Computed values

r2SCAN+rVV10 run on MoOCl4 on a free-standing MoS2 monolayer, intact molecule, surface coverage 0.72 nm^-2 (remark: the gap nearly closes, so it's sensitive to the cell and method) finished: shortest nonbonded distance from adsorbate Mo to surface S = 4.08 Å, largest change in Mo-Cl bond length on adsorption = 0.004 Å, largest change in Mo-O bond length on adsorption = -0.001 Å